Computed values

Bi$_{7}$SbSi$_{6}$O$_{24}$ (R3) | hybrid DFT (HSE06) | calculated VBM–CBM gap 5.2 eV
Pt3AuSb8 (R-3) | r²SCAN+rVV10 | calculated VBM–CBM gap 0.0 eV
La$_{6}$Nb$_{5}$SiO$_{24}$ (P$\bar{1}$) | hybrid DFT (HSE06) | calculated VBM–CBM gap 2.0 eV
AgHg2AlO4 (P-421c) | hybrid DFT (HSE06) | calculated VBM–CBM gap 3.0 eV
Zr$_{2}$TiPb$_{2}$C$_{2}$ (P$\bar{3}$m1) | DFT (r2SCAN) | calculated VBM–CBM gap 0.0 eV
Mg$_{2}$CoCuSb$_{2}$ (P$\bar{4}$m2) | r²SCAN+rVV10 | calculated VBM–CBM gap 0.0 eV
Cs$_{2}$InAlF$_{6}$ (Fm$\bar{3}$m) | hybrid DFT (HSE06) | calculated VBM–CBM gap 5.4 eV
CdTe (P4$_{2}$/mnm) | hybrid DFT (HSE06) | calculated VBM–CBM gap 1.7 eV [measured: CdTe (phase not stated): band gap = 1.44 eV (298 K, one of two phases listed, phase not identified)]
Hf5O9S (P-1) | DFT (r2SCAN) | calculated VBM–CBM gap 1.9 eV
Li$_{2}$ZnF$_{4}$ (Cmmm) | DFT (r2SCAN) | calculated VBM–CBM gap 6.0 eV
GeTa2O6 (Cc) | G0W0 with spin-orbit coupling | calculated VBM–CBM gap 4.0 eV
CuMg$_{2}$O$_{3}$ (Immm) | r²SCAN+U+rVV10 | calculated VBM–CBM gap 1.1 eV
Ir3OsSb3Te2S3 (R3) | hybrid DFT (HSE06) | calculated VBM–CBM gap 1.4 eV
CuHfF$_{7}$ (P2$_{1}$) | hybrid DFT (HSE06) | calculated VBM–CBM gap 3.6 eV
Zn$_{7}$Ge(SH)$_{8}$Cl$_{8}$ (P1) | hybrid DFT (HSE06) | calculated VBM–CBM gap 4.4 eV
LaInS$_{3}$ (Pnma) | DD-r²SCANH with spin-orbit coupling | calculated VBM–CBM gap 2.7 eV